compound	case	theory	remark	result
CH3CH(CH3)NCCHNC(CH3)CH3* fragmentation step giving CH3CH(CH3)NCCHN* + CH3CCH3* on a CoSi(100) slab with an Co/Si mixed termination	-	rev-vdW-DF2	this method missed its lab check	forward activation barrier from the adsorbed reactant 1.30 eV; saddle-point energy with respect to the gaseous reactant -2.34 eV
gaseous W(OH)2	name: dihydroxotungsten	ωB97M-V without VV10//ωB97X-D3(BJ)	not checked against measurements; a ground state's spin is unsure	isotropic static electronic polarizability 9.40 Å³